Calculated properties

yttrium-doped HfO$_2$ in the polar Pca2_1 phase, Y on 12.5% of cation sites with compensating V_O on 3.12% of O sites, stress-free, one quasi-random Hf28Y4O62 cell | LDA | a lattice parameter 5.188 Å | unit-cell parameter b 5.016 Å | unit-cell dimension along the c axis 5.061 Å
bare Ru(0001), reaction Ru(tmm)(CO)3 → Ru(tmm)(CO)2* + CO* (Ru(tmm)(CO)3 = tricarbonyl(trimethylenemethane)ruthenium) at a full inhibitor layer of aniline (bound by aniline → C6H6N* + ½ H2; 1.9 per nm²), less one molecule per cell,, 1.57 nm² cell | r2SCAN+rVV10 | net Bader charge of the reacting C atom at the TS 0.73 e
gas-phase reaction e + H$_3$PO$_3$ → OH⁺ + HOPHO + 2e, parent molecule: phosphonic acid | ωB97M-V//ωB97X-D3(BJ) (remark: not checked against measurements) | thermochemical reaction threshold ΔE(0 K) 18.04 eV
surface reaction CH$_3$NH$_2$_ads → CH$_3$NH_ads + H_ads on Al$_3$Sc(111), Al/Sc termination | RPBE//rev-vdW-DF2 | activation energy from the adsorbed reactant 1.27 eV | E$_a$,app (from the gas-phase reactant) 0.62 eV
non-crystalline SiO$_2$ carrying 4.1 OH per nm² of surface, surface O atom (bonded to H and Si, and to Si of the adsorbate; donating an H bond to O; 0.1 Å below the adsorbate-free surface's top heavy atom) beside intact adsorbed SiF2, coverage 0.69 per nm² | PBEsol ΔSCF on r2SCAN+rVV10 geometries (remark: its lab check passed, but had no case like this; one small patch, and a learned potential made the glass; the surface is metastable, as it has a lower form; at best metastable, as a reacted form is lower) | oxygen 1s ionisation energy referred to the adsorbate-free surface's vacuum level after calibration against a single measured line 538.81 eV | binding energy offset of the oxygen 1s photoemission peak from the substrate's own peak 0.65 eV
single O$_2$ molecule in an interstitial position in amorphous InGaZnO$_4$ cooled from the melt at 270 K/ps, at a site beside a void where it rests at charge 0 as a triplet O2 molecule, with O bonded to no metal, and O bonded to no metal | HISS (remark: a learned potential made the glass; not checked against measurements, and a related check on crystals missed; one site in one model) | E$_{CBM}$ - E(0/-2) 1.03 eV | E$_{CBM}$ - E(0/-1) 1.48 eV | E$_{CBM}$ - E(-1/-2) 0.58 eV
the gas-phase reaction NbCl5(PMe3) → NbCl5 + PMe3 | ωB97M(2)//PBE0-D3(BJ) (remark: not checked against measurements) | DH_298 (bond dissociation enthalpy) 131.2 kJ/mol
gas-phase oxygen transfer MoO2(acac)2 + CO → MoO(acac)2 + CO2, acac: acetylacetonate | ωB97M-V//ωB97X-D3(BJ) (remark: this method missed its lab check on transition metals' reaction enthalpies) | ΔH$_r$(T = 298 K) -42.2 kJ/mol | Gibbs free energy change for the reaction at 100 °C and 1 bar -41.6 kJ/mol | Gibbs free energy change for the reaction at 200 °C and 1 bar -41.2 kJ/mol | Gibbs free energy change for the reaction at 300 °C and 1 bar -40.7 kJ/mol | Gibbs free energy change for the reaction at 400 °C and 1 bar -40.2 kJ/mol
the 180° domain wall on (100) in polar orthorhombic (Pca21) Hf0.5Zr0.5O2, with the tetragonal pattern reversed and the polar layers in register, cations ordered in planes that alternate along a | LDA on r2SCAN+rVV10 geometries (remark: not checked against measurements) | domain-wall energy 242 mJ/m² | DW motion barrier, whole wall one step, O crossing the cation plane 53.9 mJ/m²
gas-phase reaction PH2F → PH + HF | CCSD(T)//PBE0-D3(BJ) (remark: not checked against measurements) | 298 K reaction enthalpy 209.4 kJ/mol
aqueous-phase rupture of the Si–O linkage in Si(OH)$_2$F-OSi(OH)$_3$, a cluster mimicking SiO$_2$, by HF$_2$⁻ in the presence of NH$_4$⁺, 3 further explicit waters, etchant at 1 mol/L, its parts already together, associative path | r2SCAN-D4/SMD//B3LYP-D4 (remark: this method missed its lab check; the change with temperature is unreliable) | log10 k (Eyring, per bond, k in s⁻¹, 80 °C, 1 M preassociated etchant) 5.9
beta-silicon nitride in P6$_3$/m, Ge$_{\mathrm{Si}}$-H$_{\mathrm{i}}$, charge 0, spin 1/2, about Cs symmetry, nucleus: H with 1 N at 1.00 Å, part of the defect, 2.36 Å from the atom with the most spin | PBEsol on HSE06 geometries (remark: this charge is never the stable one) | isotropic hyperfine constant a of the ¹H nucleus 0.21 MHz | electron–nuclear dipolar coupling A$_{dip}$ of ¹H (A∥ = A$_{iso}$ + 2A_dip) 1.45 MHz | spin density integrated over the atom's Voronoi cell 0.001 electrons
am-In$_2$O$_3$, In atom (bonded to 6 O at 2.08 to 2.57 Å), defect-free, quenched sample 4 | LAK on r2SCAN geometries (remark: such values missed their lab check, which had only other elements; a learned potential made the glass) | indium-115 quadrupolar coupling C_Q -206 MHz
amorphous In-Ga-Zn oxide (In:Ga:Zn = 5:1:3), O atom (neighbours Ga at 1.86 Å (which has 4 O), In at 2.08 Å (5 O), In at 2.15 Å (6 O); 2.49 Å from the defect) at interstitial H (charge -1; as H on metal; nearest metals In at 1.8 Å, Ga at 2.0 Å, Ga at 2.6 Å, Zn at 2.8 Å and In at 3.4 Å) | r2SCAN (remark: not checked against measurements; a learned potential made the glass; usually not the lowest form at this charge; without the cell's charged background, about 0.2 eV higher per unit of positive charge; with the core hole its sign may differ) | initial-state contribution to the O 1s binding energy shift from the average over O atoms in the defect-free film -0.50 eV | initial-state O 1s core-level binding energy shift relative to the same atom in the defect-free structure -0.45 eV
molybdenum in Im-3m, Hf solute–vacancy exchange jump into a neighboring Mo site, 2.73 Å jump with fractional vector 0.5, 0.5, 0.5 | PBEsol + a wind-force scattering model (remark: the same calculation in r2SCAN missed its lab check; its sign is often wrong in transition metals) | wind effective charge–resistivity product K for current along the hop direction (negative if the atom is pushed with the electrons) 72 μΩ·cm
Pbcn Hf$_{0.5}$Zr$_{0.5}$O$_2$ doped with W on 6.25% of cation sites, charge-compensated by vacancies on 3.12% of cation sites, stress-free, one quasi-random Zr15Hf14W2O64 cell | r2SCAN+rVV10 (remark: not checked against measurements) | energy difference from the polar Pca2_1 phase, E − E(Pca2_1) 68.0 meV per formula unit
otherwise Cl-terminated Si(001)-2×1, band of the Si-H stretch of SiH bonded to three Si (one mode per cell) at the reacting site after the step H2Se(g) → SeH* + H* (at the two atoms of one dimer (bare Si and bare Si)), 2.4 nm² cell | rev-vdW-DF2 (remark: the product may have lower forms) | harmonic frequency 2112 cm^-1
amorphous SiO2 on amorphous InGaZnO4 (model 2), O atom (bonded to 1 Ga at 1.96 Å, 2 Zn at 1.98 to 2.12 Å and 1 In at 2.09 Å; 2.9 Å from the defect's centre; 2.8 Å into the amorphous InGaZnO4 from the interface) at an O vacancy with added 2 F (charge 0; 2.0 Å into the amorphous InGaZnO4 from the interface) in a stack | HSE06 ΔSCF (remark: atoms' shifts narrowly missed their lab check; one small model of the interface) | O 1s core-level shift relative to the same atom in the defect-free structure -0.42 eV
CH$_3$O* → HCHO* + H* on the Sc/Si-terminated ScSi(010) surface (lattice constants c < a < b) | r2SCAN+rVV10//rev-vdW-DF2 (remark: the same calculation in rev-vdW-DF2 missed its lab check) | activation energy from the adsorbed reactant 1.33 eV
polar orthorhombic (Pca21) ZrO2 with Ce on 6.25% of the cation sites, (111) film at -3% biaxial strain, one quasi-random Zr30Ce2O64 cell, single domain, axis 1 the long one and 3 along the polarization as counted from fluorite | LDA (remark: not checked against measurements) | elastic constant C$_{44}$ 82 GPa | elastic constant C$_{55}$ 92 GPa | elastic constant C$_{66}$ 130 GPa
initially clean (10-10) facet of wurtzite-phase ZnO with HCl adsorbed to an areal density of 4.5 × 10¹⁴ cm⁻², reaction HCl(g) → HCl(surface, split or whole), 1.34 nm² cell | rev-vdW-DF2//r2SCAN+rVV10 (remark: not checked against measurements) | ΔE$_r$ averaged over coverage from 0 to this value -2.04 eV | mean reaction energy between 3.0 nm⁻² and this coverage -1.97 eV
β-gallium(III) oxide in C2/m, O$_{\mathrm{i}}$, charge 0, at a 3-fold site of O, C1 symmetry, atom: the defect's O, with 1 O and 1 Ga as neighbours | r2SCAN | single-atom spring constant k$_{max}$ along the stiffest direction with all other atoms clamped 34.6 eV/Å² | second-largest eigenvalue of the single-atom Hessian (all other atoms frozen) 12.5 eV/Å² | lowest eigenvalue of the single-atom Hessian (all other atoms frozen) 2.66 eV/Å²
amorphous In-Ga-Zn oxide (In:Ga:Zn = 1:3:2), O atom (bonded to 2 Ga and 2 Zn; 3.48 Å from the defect) at interstitial H (charge +1; as a hydroxyl; nearest metals Ga at 2.4 Å, Zn at 2.6 Å, In at 2.6 Å, Ga at 2.7 Å and Zn at 2.9 Å) | r2SCAN (remark: such values missed their lab check; a learned potential made the glass; the sign means little, as η is near 1) | C_Q(¹⁷O) -1.96 MHz | asymmetry parameter η of the electric field gradient tensor 0.98
SiH3OH adsorbed on W(110) | r2SCAN+rVV10//rev-vdW-DF2 (remark: the same calculation in rev-vdW-DF2 missed its lab check; some starts fell apart, so it may be short-lived) | adsorption energy E$_{ads}$ (negative = bound) -3.33 eV | reaction energy to form it from the gases H$_2$O, SiH$_4$ and H$_2$ -4.01 eV
amorphous 1:2:1 indium-gallium-zinc oxide, O atom (of a hydroxyl; neighbours Ga at 2.05 Å (which has 5 O), In at 2.15 Å (3 O); H at 0.969 Å; 0.97 Å from the defect) at interstitial H (charge -1; as a hydroxyl; nearest metals Ga at 2.4 Å, In at 2.5 Å, Ga at 3.0 Å, In at 3.3 Å and Ga at 3.3 Å) | r2SCAN (remark: not checked against measurements; a learned potential made the glass; metals trap two of the electrons, and in HSE06 such forms are almost never as stable as charge +1; includes a lasting rearrangement of the glass; without the cell's charged background, about 0.2 eV higher per unit of positive charge; with the core hole its sign may differ) | initial-state contribution to the O 1s binding energy shift from the average over O atoms in the defect-free film 0.36 eV | initial-state O 1s core-level binding energy shift relative to the same atom in the defect-free structure 0.36 eV
a regular As-As bond near the interface of Al2O3 on As-terminated In0.5Ga0.5As(001), 1.2 Å into the In0.5Ga0.5As from interface 2, the lower As-terminated (001) face of In0.5Ga0.5As against Al2O3, total charge 0, reaction: As-As + H2 → As-H + H-As | HISS (remark: one path at one site in one model; a higher saddle may be missing; more than one step, with one saddle converged; not checked against measurements) | TS energy referenced to the separated reactants, neutral site and gas-phase H$_2$ 0.87 eV
free-standing HfO$_2$ slab (parent phase: tetragonal P42/nmc, orientation: (112), cation layers: 8), indexed on a 3.6 × 3.6 × 5.2 Å cell, with 3 NH3 taken up on each face per 36 Å² cell | r2SCAN+rVV10 (remark: not checked against measurements; the film left that phase as it relaxed, and what it became depends on the search) | mean QTAIM charge of the cations in cation plane 1 from the surface (top and bottom averaged) 2.62 e | mean QTAIM charge of the cations in cation plane 2 from the surface (top and bottom averaged) 2.65 e | mean QTAIM charge of the cations in cation plane 3 from the surface (top and bottom averaged) 2.66 e | mean QTAIM charge of the cations in cation plane 4 from the surface (top and bottom averaged) 2.66 e
gas-phase reaction Hf(NEtMe)4 → HfH(NEtMe)3 + MeN=CHMe | r2SCAN-D4//PBE0-D3(BJ) (remark: not checked against measurements) | 298 K reaction enthalpy 165.5 kJ/mol
solid Ga(dmap)2Cl, molecular crystal, space group P-1, 2 formula units per primitive cell | rev-vdW-DF2 (remark: this method missed its lab check on differences between like compounds; this functional's sublimation energies depend on the pseudopotentials) | static sublimation energy without vibrational contributions 115.5 kJ/mol | Δ$_{sub}$H at 298 K 111.0 kJ/mol | cohesive energy of the crystal relative to unrelaxed molecules 117.8 kJ/mol | single-molecule energy change on optimisation in vacuo from the solid-state geometry -2.3 kJ/mol
rutile niobium dioxide in P4$_2$/mnm, r2SCAN structure | HSE06 + Boltzmann transport with a constant mean free path (remark: not checked against measurements; the lattice has imaginary phonons at 295 K in one or more functionals) | transverse ordinary magnetoresistance Δρ/ρ$_0$ (three-axis mean, B × mean free path = 100 T·nm) 0.23 % | transverse ordinary magnetoresistance Δρ/ρ$_0$ (three-axis mean, B × mean free path = 1000 T·nm) 14 % | orbital magnetoresistance with field parallel to current (average of three axes, B times mean free path = 100 T nm) 0.077 % | orbital magnetoresistance with field parallel to current (average of three axes, B times mean free path = 1000 T nm) 3.3 %
bare (010) surface of NiSi (space group Pnma, b < a and b < c), surface Si atom (bonded to H, 4 Ni and Si; 0.1 Å above the adsorbate-free surface's top heavy atom) beside reacted B2H6 (split into B2H5 (on Ni and Si) and H (on Si)), coverage 0.89 per nm² | r2SCAN on r2SCAN+rVV10 geometries (remark: the thin slab distorts; the surface is metastable, as it has a lower form; other products may be lower) | Si Bader charge (ground state) 0.84 e | Bader atomic charge q(Si) in the core-hole final state, hole charge counted -0.07 e
HfCp(NMe2)3 adsorbed on bare RuAl(110), coverage 1.00 per nm², intact | r2SCAN+rVV10 (remark: partly dissociated, with a bond stretched by over 18%; at best metastable, as a reacted form is lower in r2SCAN+rVV10) | largest change in Hf-N bond length on adsorption 0.114 Å | largest change in C-C bond length on adsorption 0.106 Å